AlN, point defect Ag_{Al}, charge -1, spin 1/2, about C3v symmetry, nucleus: N with 4 Al at 1.88 to 1.91 Å, 2.9 Å from the atom with the most spin, mean of 3 alike
functional: r2SCAN on HSE06 geometries
¹⁴N quadrupole coupling constant e²qQ/h: 0.09 MHz
Voronoi atomic spin population ρ: 0.020 electrons

GaN, Mg_{Ga}-Mn_{Ga}, charge -1, spin 2, about Cs symmetry, nucleus: N with 1 Mn at 1.89 Å, 2 Ga at 1.92 Å and 1 Mg at 2.09 Å, 1.89 Å from the atom with the most spin
functional: r2SCAN on HSE06 geometries
¹⁴N quadrupole coupling constant e²qQ/h: -1.53 MHz
Voronoi atomic spin population ρ: -0.037 electrons

BN [No. 216], Zn replacing B, charge 0, spin 1/2, about C3v symmetry, nucleus: N with 3 B at 1.50 to 1.53 Å and 1 Zn at 1.81 Å, 2.96 Å from the atom with the most spin, mean of 3 alike
functional: r2SCAN on HSE06 geometries
¹⁴N quadrupole coupling constant e²qQ/h: -1.84 MHz
Voronoi atomic spin population ρ: 0.045 electrons